{"compound": "ZnNbF6", "space_group": "#194", "method": "DFT-r2SCAN", "largest atomic moment [μB]": 0.49, "magnetisation [T]": 0.00, "lead of parallel spins over the best other order [meV per magnetic atom]": -3}
{"compound": "AgAuRu2Se5", "space_group": "#8", "method": "r²SCAN+rVV10", "volume [Å³/atom]": 19.4}
{"compound": "Mn4B", "space_group": "#221", "method": "DFT-r2SCAN", "bulk modulus [GPa]": 93}
{"compound": "ZrMoO5", "space_group": "C2/c", "system": "(100) surface", "method": "DFT-r2SCAN", "ionization energy [eV]": 7.55}